{"compound": "titanium orthosilicate", "space_group": "F-43m", "method": "PBE", "minimum optical phonon frequency ω_min at the Γ point (imaginary modes negative) [cm-1]": 21.49, "average ε∞": 2.600, "directionally averaged long-wavelength refractive index": 1.612, "birefringence (ne − no)": 0.000}